Calculated properties

derived from a calculation of masses (PBEsol's bands fitted to HSE06's, with spin-orbit coupling) run on MgAl₂Te₄ [#166], carriers: electrons finished: limited conduction-band DOS effective mass from HSE06 = 0.30 m_e
derived from a calculation of masses (PBEsol's bands fitted to HSE06's, without spin-orbit coupling) run on zirconium trisulfide (ZrS₃) [#11] finished: limited conduction-band DOS effective mass from HSE06 = 0.86 m_e
derived from a calculation of masses (PBEsol's bands fitted to HSE06's, without spin-orbit coupling) run on LiSi5S [P-3m1] finished: limited conduction-band DOS effective mass from HSE06 = 1.67 m_e
derived from a calculation of masses (PBEsol's bands fitted to HSE06's, without spin-orbit coupling) run on CdI2-type SiS2 [P-3m1] finished: limited conduction-band DOS effective mass from HSE06 = 1.78 m_e
derived from a calculation of masses (PBEsol's bands fitted to HSE06's, with spin-orbit coupling) run on ZrSeS₂ [#6], carriers: electrons finished: limited conduction-band DOS effective mass from HSE06 = 0.44 m_e
derived from a calculation of masses (PBEsol's bands fitted to HSE06's, with spin-orbit coupling) run on ZnGe₂Se₃ [#156] finished: limited conduction-band DOS effective mass from HSE06 = 1.41 m_e